r2SCAN+rVV10 on rescaled r2SCAN geometries run on hexagonal TaN (tantalum nitride) (P-62m), H at a vacancy trap on the Ta sublattice, the lowest of the inequivalent Ta sites, H next to 3 Ta and 6 N, including the vacancy's formation, H taken from H2 gas, removed Ta referred to the pure element (remark: not checked against measurements) finished: solution energy (without zero-point energy) = 2.91 eV, solution energy (with zero-point energy from r2SCAN) = 3.01 eV
HSE06-D3(BJ)//r2SCAN+rVV10 run on (2×1)-reconstructed Si(100) carrying one Cl on every dimer atom, etch step (*Si)2(*SiCl)GeCl + Cl2(g) → (*Si)2GeCl2 + *SiCl2 (Cl2 breaking the Ge-Si dimer bond; Ge in place of the reacting Si atom), 1.18 nm² cell (remark: not checked against measurements) finished: adsorption energy before reaction (negative if bound) = -0.19 eV, reaction energy (from the separated reactants to the product) = -1.27 eV, reaction energy (from the separated reactants to the product, at the best site found) = -1.37 eV